Simulation summary

With LAK on r²SCAN geometries, we obtain for an O atom (bonded to 3 In and 1 Ga at 2.05 to 2.55 Å) in amorphous In-Ga-Zn oxide (In:Ga:Zn = 3:1:1) (defect-free, quenched sample 2) (remark: such values missed their lab check; a learned potential made the glass) a ¹⁷O quadrupolar coupling constant C_Q of -1.34 MHz.
Calculations on silver bismuth oxide (AgBiO<sub>3</sub>) (space group R-3) (relaxed using the r2SCAN functional) with r²SCAN with spin–orbit coupling + Boltzmann transport with a constant relaxation time (remark: the same calculation in r2SCAN missed its lab check on Hall coefficients for a constant mean free path; its Fermi surface is small, so slight doping could change this greatly) yield an initial slope dρ_H/dB of the ordinary Hall resistivity for B ∥ a at 295 K (negative if electron-like) of -218 ×10⁻¹⁰ m³/C, a weak-field ordinary Hall constant at 295 K for a c-axis field (positive if hole-like) of -252 ×10⁻¹⁰ m³/C and an ordinary ⟨R<sub>H</sub>⟩ (295 K, B → 0, orientation average) of -230 ×10⁻¹⁰ m³/C.
With rev-vdW-DF2//r²SCAN+rVV10, we obtain for atomic F adsorbed on Si(100)-(2×1), with one Cl on each dimer atom (adsorbate loading of 0.85 per nm²) (remark: not checked against measurements; a bond of the surface opens) an E<sub>ads</sub> (negative for stable adsorption) of -3.86 eV and an adsorption energy per half F<sub>2</sub> molecule consumed, free F<sub>2</sub> as reference of -2.69 eV.
Calculations on a 4-atom cobalt nucleus on the clean monoclinic HfO<sub>2</sub>(-111) surface (lowest-energy 3D or upright configuration) with r²SCAN+rVV10 yield a minimum Co–Co distance within the cluster of 2.23 angstrom, a distance to the nearest surface O atom of 1.92 angstrom, a net atomic charge summed over the cluster, Bader method of 0.43 e, a cluster-projected net spin moment, Hirshfeld scheme of 6.4 μB and an energy to detach the cluster from the support with its shape held frozen (positive if bound) of 5.26 eV.
Calculations on Ir (space group Fm-3m) ([221] tensile deformation with full transverse and shear relaxation) with r2SCAN (remark: past the first instability in r2SCAN) yield a lateral strain ε<sub>lat</sub> normal to the plane containing the load axis and [1-10] at 7.5% longitudinal tensile strain of -2.1 %, a lateral strain ε<sub>lat</sub> normal to the plane containing the load axis and [1-10] at 8.8% longitudinal tensile strain of -2.5 %, a lateral strain ε<sub>lat</sub> normal to the plane containing the load axis and [1-10] at 10% longitudinal tensile strain of -3.0 %, a lateral strain ε<sub>lat</sub> normal to the plane containing the load axis and [1-10] at 11.2% longitudinal tensile strain of -3.5 % and a lateral strain ε<sub>lat</sub> normal to the plane containing the load axis and [1-10] at 12.5% longitudinal tensile strain of -4.3 %.
Calculations on polar orthorhombic (Pca21) Hf0.5Zr0.5O2 with La on 3.12% of the cation sites, Gd on 3.12% of the cation sites and compensating vacancies on 1.56% of the O sites (stress-free, one quasi-random Hf15Zr15LaGdO63 cell, single domain, axis 1 the long one and 3 along the polarization as counted from fluorite) with r²SCAN+rVV10 (remark: not checked against measurements) yield a piezoelectric coefficient d<sub>33</sub> of -2.9 pm/V, a piezoelectric coefficient d<sub>31</sub> of -1.8 pm/V, a piezoelectric coefficient d<sub>32</sub> of -3.2 pm/V, a piezoelectric coefficient d<sub>15</sub> of -2.5 pm/V, a piezoelectric coefficient d<sub>24</sub> of 7.3 pm/V and an effective piezoelectric coefficient d33,f of a clamped film along c of -4.49 pm/V.
With HSE06 on r²SCAN geometries, we obtain for an O atom (bonded to 1 In and 3 Zn; 2.70 Å from the defect) at interstitial H (charge -1; as a hydroxyl; nearest metals Zn at 2.0 Å, Zn at 2.2 Å, Zn at 2.6 Å, In at 2.6 Å and Zn at 2.7 Å) in amorphous ternary oxide containing indium and zinc in a mole ratio of 1 to 3 (remark: such values missed their lab check; a learned potential made the glass; it may ionize in a larger cell; metals trap two of the electrons, and in HSE06 such forms are almost never as stable as charge +1) a ¹⁷O quadrupolar coupling constant C_Q of 1.67 MHz.
Calculations on CHCHCCCH* dissociation to CHCHCCC* + H* on the NiSi(111) surface exposing both Ni and Si with rev-vdW-DF2 (remark: not checked against measurements) yield an energy change of the surface reaction, each species adsorbed on its own of 0.51 eV.
Calculations on the loss of H⁺ and 2 H<sub>2</sub>O from [ZnCl(H<sub>2</sub>O)<sub>5</sub>]⁺ in water to give [ZnCl(OH)(H<sub>2</sub>O)<sub>2</sub>] with DLPNO-CCSD(T)/CBS//B3LYP-D4 plus ωB97M-V/SMD solvation with no outer waters and a literature proton hydration energy (remark: the same calculation in ωB97M-V/SMD missed its lab check; the method's mean absolute error on like measurements is 4.4 log units) yield a pK_a at 25 °C of 4.2.
With r²SCAN+rVV10//rev-vdW-DF2, we obtain for the reaction cyclo[CCHCHCHCH]* → cyclo[CCCHCHCH]* + H* on Al/Rh-terminated RhAl(110) (remark: the same calculation in rev-vdW-DF2 missed its lab check) an activation energy from the adsorbed reactant of 0.52 eV.
With r²SCAN+rVV10, we obtain for the band of the bend of OH bonded to Si (the 2nd highest in wavenumber of 3 such; one mode per cell) at the reacting site before the step O-H* + SiH3(NiPr2) → O-SiH3* + HNiPr2 on amorphous SiO2 with 4.1 OH per nm² (1.5 nm² cell) (remark: not checked against measurements; one small patch, and a learned potential made the glass) an IR intensity per cell with the field normal to the surface of 20 km/mol.
Calculations on an O vacancy–NH complex near the amorphous SiO<sub>2</sub>/amorphous InGaZnO<sub>4</sub> interface (model 2) (depth in a-InGaZnO<sub>4</sub> = 6.6 Å, relative to interface 1) with r2SCAN (remark: one site in one model; the passivant doesn't stay bonded at the defect; not checked against measurements) yield an E<sub>bind</sub> (>0 = bound) relative to free NH•, charge +1 before and after of 4.74 eV, an E<sub>bind</sub> (>0 = bound) relative to free NH•, charge 0 before and after of 5.77 eV and an E<sub>b</sub>(NH) (free-radical reference, E<sub>F</sub> = E<sub>CBM</sub> of a-InGaZnO<sub>4</sub>, positive if bound) of 5.77 eV.
With rev-vdW-DF2, we obtain for CH<sub>3</sub>CC* + O* → CH<sub>2</sub>CC* + OH* on Co(0001) (remark: not checked against measurements) an energy change of the surface reaction, each species adsorbed on its own of 0.56 eV.
Calculations on the reaction HCOO* → HCO* + O* on Rh(211) with RPBE//rev-vdW-DF2 (remark: not checked against measurements) yield an energy change of the surface reaction, each species adsorbed on its own of 0.84 eV.
With r²SCAN-D4//ωB97X-D3(BJ), we obtain for the gas-phase dissociative electron attachment e⁻ + SeI2 → SeI⁻ + I (remark: not checked against measurements) a thermochemical threshold E<sub>th</sub>(0 K) of -0.84 eV.
With HSE06, we obtain for oxygen vacancy (V_O) close to the interface between amorphous HfO<sub>2</sub> and amorphous SiO<sub>2</sub> (0.3 Å into the amorphous HfO2 from interface 1, total charge +1, reaction: H in the O vacancy → the vacancy + H on a nearby anion) (remark: one path at one site in one model; the products have a lower arrangement; not checked against measurements) a backward barrier of 0.08 eV and a total-energy change from initial to final state of 1.99 eV.
Calculations on a Zn atom (bonded to 3 O and 1 H; to 4 O without the defect; 1.75 Å from the defect) at interstitial H (charge -1; as H on metal; nearest metals Zn at 1.7 Å, Zn at 1.8 Å, In at 2.4 Å, In at 3.2 Å and Ga at 3.2 Å) in In-Ga-Zn oxide (amorphous, 4:2:3 metal atomic ratio) with LAK on r²SCAN geometries (remark: such values missed their lab check; a learned potential made the glass; usually not the lowest form at this charge; includes a lasting rearrangement of the glass) yield a ⁶⁷Zn quadrupolar coupling constant C_Q of 17.7 MHz.
With r²SCAN + Boltzmann transport with a constant relaxation time, we obtain for rock salt TaC (space group Fm-3m) (relaxed using the r2SCAN functional) (remark: this method missed its lab check on Hall coefficients for a constant mean free path) an initial slope dρ_H/dB of the ordinary Hall resistivity at 295 K (negative if electron-like) of -1.03 ×10⁻¹⁰ m³/C.
Calculations on BHF adsorbed on Pt(111) with r²SCAN+rVV10//rev-vdW-DF2 (remark: the same calculation in rev-vdW-DF2 missed its lab check) yield a formation energy taking BH<sub>3</sub>(g), HF(g) and H<sub>2</sub>(g) as reference states of -2.75 eV.
Calculations on an O atom (bonded to 1 In, 1 Ga and 1 Zn; 2.74 Å from the defect) at interstitial H (charge +1; as a hydroxyl; nearest metals Zn at 2.4 Å, In at 2.5 Å, In at 2.7 Å, In at 2.7 Å and Zn at 3.6 Å) in InGaZnO<sub>4</sub> (amorphous, low density, 5.24 g/cm³) with HSE06 on r²SCAN geometries (remark: such values missed their lab check; a learned potential made the glass) yield a ¹⁷O quadrupolar coupling constant C_Q of 5.74 MHz.
With r²SCAN+rVV10, we obtain for the reaction Mo(PhEt)2 → C16H19Mo* + H* (by C-H scission; Mo(PhEt)2 = bis(ethylbenzene)molybdenum) at a full inhibitor layer of aniline (bound by aniline → C6H6N* + ½ H2; 2.0 per nm²), less one molecule per cell, on clean W(110) (1.48 nm² supercell) (remark: not checked against measurements) an activation barrier from the adsorbed state of 0.34 eV.
Calculations on the Ru(C<sub>4</sub>H<sub>6</sub>)(CO)<sub>2</sub>⁻ + CO channel of dissociative attachment to Ru(C<sub>4</sub>H<sub>6</sub>)(CO)<sub>3</sub> in the gas phase (ligand: butadiene) with r²SCAN-D4//ωB97X-D3(BJ) (remark: not checked against measurements) yield a thermochemical threshold E<sub>th</sub>(0 K) of 0.45 eV.
With ωB97M-V//ωB97X-D3(BJ), we obtain for the gas-phase dissociative ionization e⁻ + MoO2(Me-amd) → MoO(Me-amd)⁺ + O + 2 e⁻ (Me-amd: N,N'-dimethylacetamidinato) (remark: not checked against measurements) a thermochemical threshold E<sub>th</sub>(0 K) of 12.97 eV.
With PBE0-D3(BJ)//ωB97X-D3(BJ), we obtain for the gas-phase dissociative electron attachment e⁻ + AlEtCl → AlCl⁻ + C2H5 (remark: not checked against measurements) a thermochemical threshold E<sub>th</sub>(0 K) of 1.05 eV.
With optB88-vdW//rev-vdW-DF2, we obtain for the reaction Al(CH3CH(CH2)CH3)Cl* → AlCl* + CH3CH(CH2)CH3* on Al/Ni-terminated NiAl(110) (remark: this method puts whole depositions too far uphill) an energy change of the surface reaction, each species adsorbed on its own of 0.66 eV.
Calculations on free-standing 2H-MoS<sub>2</sub> monolayer with Zr at the Mo site with rev-vdW-DF2 (remark: such values missed their lab check) yield an E(+/0) - E<sub>VBM</sub> of -0.24 eV, an E<sub>CBM</sub> - E(+/0) of 1.97 eV, a defect level ε(+1/0) with respect to the vacuum level of -6.40 eV, an E(0/-) - E<sub>VBM</sub> of 0.65 eV, an E<sub>CBM</sub> - E(0/-) of 1.08 eV and a defect level ε(0/-1) with respect to the vacuum level of -5.51 eV.
Calculations on the etch step *In + *PH + HF(g) + NH3(g) → *In-F + *PH-H + NH3(g) (HF splitting its H-F bond over In and PH, with NH3 as the proton's relay) on InP(100)-(2×2), ending in P dimers with one H each (1.39 nm² surface cell) with ωB97M-V//r²SCAN+rVV10 (remark: not checked against measurements) yield a coadsorption energy of the two molecules before reaction (negative = bound) of -1.12 eV, a reaction energy at infinite separation of both reactants and products of -0.58 eV, a reaction energy to the adsorbed products, referenced to the separated reactants, excluding desorption of -0.86 eV and an energy change on desorption of the gaseous product of 0.29 eV.
Calculations on the first transition state in the aqueous cleavage of the Si-Si bond of Si(OH)2F-SiH3 (a cluster model of silicon) by HF2⁻ (3 further explicit waters, etchant at 1 mol/L, associative path; at this point: Si-F forms) with ωB97M-V/SMD//B3LYP-D4 yield a Si(central)–Si(leaving) Wiberg index of 0.90, an IAO charge on the central Si atom of 1.59 e, a leaving-silicon IAO charge of 0.30 e and a Wiberg bond order of the Si–F bond being formed of 0.16.
With LDA, we obtain for a rutile TiO<sub>2</sub>/GeO<sub>2</sub> (100) superlattice (P2/m, 7:1 cation planes per period, zero-stress geometry, ideal rutile frame, monodomain, fixed strain, 0 K) (remark: the same calculation in r2SCAN+rVV10 missed its lab check; undoped rutile TiO2 comes out much too soft) a minimum principal static relative permittivity of 71.0, a second-largest eigenvalue of the total (electronic + ionic) dielectric tensor of 105 and a largest principal zero-frequency dielectric constant of 245.
With HSE06//r²SCAN+rVV10, we obtain for the reaction HF(g) → HF(surface, split or whole) on initially clean β-Si<sub>3</sub>N<sub>4</sub>(10-10) surface after adsorption of 2.3 HF molecules per nm² (1.32 nm² surface cell) (remark: not checked against measurements; a rebuilt layer, which a real surface needn't reach) a mean ΔE<sub>rxn</sub> from zero up to this coverage of -4.79 eV and an average reaction energy from 1.5 per nm² to this coverage of -4.87 eV.
With ωB97M-V//ωB97X-D3(BJ), we obtain for gaseous BMeEt (name: ethyl(methyl)boron) (remark: not checked against measurements) a vertical ionization energy of 7.05 eV, an electron affinity E(optimized neutral) − E(optimized anion) of 0.16 eV and a vertical electron detachment energy of the anion of 0.38 eV.
Calculations on gaseous AuCl(NH3) with PBE0-D3(BJ) yield a permanent electric dipole moment of 8.73 D, an energy of the highest-lying occupied molecular orbital of -6.94 eV, a computed E<sub>LUMO</sub> − E<sub>HOMO</sub> of 5.58 eV, an E<sub>ZPE</sub> of 106.2 kJ/mol, a standard molar entropy S°_m(298 K) of 301 J/(mol K) and a strongest IR band position (harmonic) of 1244 1/cm.